Simulation summary

| formula | space group | case | theory | workfunction [eV] |
|---|---|---|---|---|
| Sc₄AsSe₄(110) | I4/m | slab thickness = 6.0 Å | DFT-r2SCAN | 3.7 |